DFT results

monoclinic Sm2HfN3 in #12; r²SCAN; bulk modulus B: 194 GPa
CoNi4Al3 in Cmmm, (221) surface, slab: large; r²SCAN; H adsorption energy (r2SCAN): -0.82 eV
orthorhombic Ba2Y2O5 in #46; r²SCAN; magnetic moment per atom: 0.0 μ_B/atom
cubic Ba4As3 in #220; PBEsol; theoretical density: 5.44 g/cc; formation energy with respect to competing phases: 41 meV atom⁻¹; DOS(EF): 1.22 per eV per atom